crystal, symmetry, method, result
LiCl₂, P1̄, r2SCAN+rVV10, formation energy -1.44 eV per atom
Y₂MnFeGe₂C, Cm, r2SCAN, mean Bader charge (Y) 1.73 e; mean Bader charge (Mn) 0.44 e; mean Bader charge (Fe) 0.14 e; mean Bader charge (Ge) -1.18 e; mean Bader charge (C) -1.69 e